DFT (PBEsol) run on rutile RuO2, uniaxial strain ε = +0.5% along [110] finished: strain averaged over the two transverse directions = -0.079 %